{"compound": "BaAs3", "space_group": "No. 14", "system": "(001)-oriented surface, thickness t = 8.5 Å", "method": "DFT (LDA)", "remark": "doubtful: it includes the strain energy of another functional's geometry", "surface energy σ [J/m²]": 0.6}
{"compound": "MgY2Cu2", "space_group": "P4/mbm", "system": "(100) surface, 11.4 Å film", "method": "DFT-HSE06", "remark": "doubtful: it includes the strain energy of another functional's geometry", "surface energy σ [J/m²]": 1.2}
{"compound": "Ru2IrSi3", "space_group": "No. 123", "system": "(101)-oriented surface, thickness t = 8.4 Å", "method": "HSEsol", "remark": "doubtful: it includes the strain energy of another functional's geometry", "surface energy σ [J/m²]": 2.1}
{"compound": "TiVMoCo", "space_group": "No. 99", "system": "(110)-oriented surface, thickness t = 10.6 Å", "method": "DFT-HSE06", "remark": "doubtful: it includes the strain energy of another functional's geometry", "surface energy σ [J/m²]": 2.5}
{"compound": "TaN", "space_group": "No. 109", "system": "(110)-oriented surface, thickness t = 17.4 Å", "method": "HISS+SOC", "remark": "doubtful: it includes the strain energy of another functional's geometry", "surface energy σ [J/m²]": 3.5}
{"compound": "LaNiBN", "space_group": "No. 129", "system": "(100)-oriented surface, thickness t = 5.6 Å", "method": "DFT-r2SCAN", "surface energy σ [J/m²]": 1.7}
{"compound": "Zr2Si", "space_group": "No. 139", "system": "(100)-oriented surface, thickness t = 7.7 Å", "method": "DFT-r2SCAN", "surface energy σ [J/m²]": 1.9}
{"compound": "InSn3", "space_group": "No. 139", "system": "(100)-oriented surface, thickness t = 4.7 Å", "method": "HISS", "remark": "doubtful: it includes the strain energy of another functional's geometry", "surface energy σ [J/m²]": 0.3}
{"compound": "Ti3Te", "space_group": "No. 221", "system": "(111)-oriented surface, thickness t = 14.1 Å", "method": "mBEEF", "remark": "doubtful: it includes the strain energy of another functional's geometry", "surface energy σ [J/m²]": 1.3}
{"compound": "VHfNbC3", "space_group": "No. 156", "system": "(11-20)-oriented surface, thickness t = 7.8 Å", "method": "HSE12s", "remark": "doubtful: it includes the strain energy of another functional's geometry", "surface energy σ [J/m²]": 3.4}
{"compound": "Mg2Zn3S4Se", "space_group": "I-4m2", "system": "(100) surface, 3.9 Å film", "method": "optPBE-vdW", "remark": "doubtful: it includes the strain energy of another functional's geometry", "surface energy σ [J/m²]": 0.5}
{"compound": "Ba2Cu6P3", "space_group": "P-62m", "system": "(10-10) surface, 20.0 Å film", "method": "DFT-HSE06", "remark": "doubtful: it includes the strain energy of another functional's geometry", "surface energy σ [J/m²]": 0.6}
{"compound": "VPd", "space_group": "No. 62", "system": "(100)-oriented surface, thickness t = 13.8 Å", "method": "DFT-PBEsol", "remark": "doubtful", "surface energy σ [J/m²]": 2.2}
{"compound": "Sc2Ti2Sn2O", "space_group": "No. 139", "system": "(100)-oriented surface, thickness t = 6.2 Å", "method": "HISS", "remark": "doubtful: it includes the strain energy of another functional's geometry", "surface energy σ [J/m²]": 1.4}
{"compound": "CdZn4SeTe4", "space_group": "Imm2", "system": "(100) surface, 6.4 Å film", "method": "rev-vdW-DF2", "remark": "doubtful: it includes the strain energy of another functional's geometry", "surface energy σ [J/m²]": 0.4}
{"compound": "La2GaTe", "space_group": "Cmcm", "system": "(001) surface, 13.1 Å film", "method": "r²SCAN+SOC", "remark": "doubtful: it includes the strain energy of another functional's geometry", "surface energy σ [J/m²]": 0.9}